First-principles data

Task: estimate the r2SCAN+rVV10 shifted to the HSE06 gap result for Ba$_2$BeUS$_5$ in Cmc2$_1$.
Answer: birefringence at a wavelength of 589 nm 0.590

Q: What does r2SCAN+rVV10 shifted to the HSE06 gap give for Cs$_8$Au$_3$I$_4$ in C2/m?
A: The birefringence at a wavelength of 589 nm is 0.104 and the photon energy hν at the 1 per micron onset of direct absorption is 0.57 eV.